gas-phase dissociative ionization e⁻ + Zn(NEt2)2 → Zn(NEt2)⁺ + NEt2 + 2 e⁻ / ωB97M-V//ωB97X-D3(BJ) (remark: not checked against measurements) / reaction threshold energy from thermochemistry at 0 K 10.25 eV
gas-phase dissociative ionization e⁻ + SnMeCl2 → SnCl2 + CH3⁺ + 2 e⁻ / ωB97M-V//ωB97X-D3(BJ) (remark: not checked against measurements) / reaction threshold energy from thermochemistry at 0 K 10.71 eV
the gas-phase ion-pair formation e⁻ + TaO2Br → TaO2⁺ + Br⁻ + e⁻ / PBE0-D3(BJ)//ωB97X-D3(BJ) (remark: not checked against measurements) / reaction threshold energy from thermochemistry at 0 K 9.35 eV
gas-phase dissociative ionization e⁻ + WO(NMe2)2 → WO(NMe2) + NMe2⁺ + 2 e⁻ / ωB97M-V//ωB97X-D3(BJ) (remark: not checked against measurements; a ground state's spin is unsure; the ion is taken intact, though it has a lower isomer) / reaction threshold energy from thermochemistry at 0 K 13.02 eV
reaction OsCl$_3$(g) + e⁻ → OsCl$_2$(g) + Cl⁻(g) / ωB97M-V//ωB97X-D3(BJ) (remark: not checked against measurements) / reaction threshold energy from thermochemistry at 0 K -0.64 eV
gas-phase ion-pair formation e⁻ + Nb(vinyl)F4 → Nb(vinyl)F3⁺ (rearranged) + F⁻ + e⁻ / PBE0-D3(BJ)//ωB97X-D3(BJ) (remark: not checked against measurements) / reaction threshold energy from thermochemistry at 0 K 9.37 eV
gas-phase dissociative ionization e⁻ + SiMe2(SiH3) → SiMe(SiH3) + CH3⁺ + 2 e⁻ / ωB97M-V//ωB97X-D3(BJ) (remark: not checked against measurements) / reaction threshold energy from thermochemistry at 0 K 12.48 eV
dissociative electron attachment to gas-phase TaF(OH) yielding Ta(OH)⁻ + F / r2SCAN-D4//ωB97X-D3(BJ) (remark: not checked against measurements; a ground state's spin is unsure) / reaction threshold energy from thermochemistry at 0 K 6.38 eV
the gas-phase ion-pair formation e⁻ + SiHBrI2 → SiHI2⁺ + Br⁻ + e⁻ / r2SCAN-D4//ωB97X-D3(BJ) (remark: not checked against measurements) / reaction threshold energy from thermochemistry at 0 K 7.80 eV
gas-phase dissociative electron attachment e⁻ + SeMe2 → SeMe + CH3⁻ / ωB97M-V//ωB97X-D3(BJ) (remark: not checked against measurements) / reaction threshold energy from thermochemistry at 0 K 2.54 eV
the gas-phase ion-pair formation e⁻ + HfCl2(NMe2) → HfCl2⁺ + NMe2⁻ + e⁻ / CCSD(T)//ωB97X-D3(BJ) (remark: not checked against measurements) / reaction threshold energy from thermochemistry at 0 K 11.21 eV
gas-phase ion-pair formation e⁻ + Si(vinyl)F3 → Si(vinyl)F2⁺ + F⁻ + e⁻ / r2SCAN-D4//ωB97X-D3(BJ) (remark: not checked against measurements) / reaction threshold energy from thermochemistry at 0 K 11.11 eV
the gas-phase dissociative ionization e⁻ + SnCl4(OH2) → SnCl4⁺ + H2O + 2 e⁻ / ωB97M-V//ωB97X-D3(BJ) (remark: not checked against measurements) / reaction threshold energy from thermochemistry at 0 K 11.55 eV
gas-phase dissociative ionization e⁻ + 2-C5F8 → CF3CCCF2 + CF3⁺ + 2 e⁻, parent molecule: octafluoro-2-pentyne / ωB97M-V//ωB97X-D3(BJ) / reaction threshold energy from thermochemistry at 0 K 12.53 eV
gas-phase dissociative electron attachment e⁻ + AlCl(OtBu) → Al(OtBu) + Cl⁻ / CCSD(T)//ωB97X-D3(BJ) (remark: not checked against measurements) / reaction threshold energy from thermochemistry at 0 K -0.58 eV
gas-phase dissociative ionization e⁻ + CuCp(OH) → CuCp + OH⁺ + 2 e⁻ / r2SCAN-D4//ωB97X-D3(BJ) (remark: not checked against measurements; the double hybrid and the other functionals disagree) / reaction threshold energy from thermochemistry at 0 K 16.42 eV
the gas-phase dissociative ionization e⁻ + AsH2(OiPr) → AsH2 + OiPr⁺ (rearranged) + 2 e⁻ / PBE0-D3(BJ)//ωB97X-D3(BJ) (remark: not checked against measurements) / reaction threshold energy from thermochemistry at 0 K 8.36 eV
gas-phase dissociative electron attachment e⁻ + PMe3 → PMe2⁻ + CH3 / B2GP-PLYP-D3(BJ)//ωB97X-D3(BJ) (remark: not checked against measurements) / reaction threshold energy from thermochemistry at 0 K 2.50 eV
the gas-phase dissociative electron attachment e⁻ + GeHMe → GeH + CH3⁻ / ωB97M-V//ωB97X-D3(BJ) (remark: not checked against measurements) / reaction threshold energy from thermochemistry at 0 K 2.64 eV
dissociative electron attachment to gas-phase CO(OH)$_2$ yielding HOCO$_2$⁻ + H, parent molecule: carbonic acid / ωB97M-V//ωB97X-D3(BJ) (remark: not checked against measurements) / reaction threshold energy from thermochemistry at 0 K 1.04 eV
the gas-phase ion-pair formation e⁻ + SiMe3(NiPr2) → SiMe3⁻ + NiPr2⁺ (rearranged) + e⁻ / ωB97M-V//ωB97X-D3(BJ) (remark: not checked against measurements) / reaction threshold energy from thermochemistry at 0 K 8.20 eV
gas-phase dissociative electron attachment e⁻ + Mo(EtCp)(CO) → Mo(CO)⁻ + EtCp / ωB97M-V//ωB97X-D3(BJ) (remark: not checked against measurements; a ground state's spin is unsure; spin-contaminated) / reaction threshold energy from thermochemistry at 0 K 3.27 eV
dissociative ionization of gas-phase AsH$_3$ by electron impact to give AsH$_2$⁺ + H + 2e⁻ / CCSD(T)//ωB97X-D3(BJ) / reaction threshold energy from thermochemistry at 0 K 12.46 eV
gas-phase dissociative ionization e⁻ + GaMe(OMe) → Ga(OMe)⁺ + CH3 + 2 e⁻ / ωB97M-V//ωB97X-D3(BJ) (remark: not checked against measurements) / reaction threshold energy from thermochemistry at 0 K 9.76 eV
gas-phase dissociative ionization e⁻ + PHMe → PMe + H⁺ + 2 e⁻ / B2GP-PLYP-D3(BJ)//ωB97X-D3(BJ) (remark: not checked against measurements) / reaction threshold energy from thermochemistry at 0 K 16.69 eV
gas-phase dissociative electron attachment e⁻ + ZnCl(NEt2) → Zn(NEt2)⁻ + Cl / PBE0-D3(BJ)//ωB97X-D3(BJ) (remark: not checked against measurements) / reaction threshold energy from thermochemistry at 0 K 3.35 eV
the gas-phase dissociative electron attachment e⁻ + BH2(NHMe) → BH2⁻ + NHMe / r2SCAN-D4//ωB97X-D3(BJ) (remark: not checked against measurements; a ground state's spin is unsure) / reaction threshold energy from thermochemistry at 0 K 5.07 eV
gas-phase EI fragmentation CH$_2$=CHCN + e⁻ → [H]⁺ + CHCHCN + 2e⁻, parent molecule: acrylonitrile / PBE0-D3(BJ)//ωB97X-D3(BJ) / reaction threshold energy from thermochemistry at 0 K 18.32 eV
gas-phase dissociative ionization e⁻ + SiF(NMe2)2 → SiF(NMe2) + NMe2⁺ + 2 e⁻ / B2GP-PLYP-D3(BJ)//ωB97X-D3(BJ) (remark: not checked against measurements; a ground state's spin is unsure; the ion is taken intact, though it has a lower isomer) / reaction threshold energy from thermochemistry at 0 K 10.72 eV
dissociative electron attachment to gas-phase Nb(OH)$_2$ forming OH⁻ and Nb(OH) / CCSD(T)//ωB97X-D3(BJ) (remark: not checked against measurements) / reaction threshold energy from thermochemistry at 0 K 3.91 eV
the gas-phase dissociative ionization e⁻ + SiH2Br2 → SiHBr2 + H⁺ + 2 e⁻ / r2SCAN-D4//ωB97X-D3(BJ) (remark: not checked against measurements) / reaction threshold energy from thermochemistry at 0 K 17.19 eV
the gas-phase dissociative electron attachment e⁻ + Cu(NEt2) → Cu⁻ + NEt2 / B2GP-PLYP-D3(BJ)//ωB97X-D3(BJ) (remark: not checked against measurements) / reaction threshold energy from thermochemistry at 0 K 0.97 eV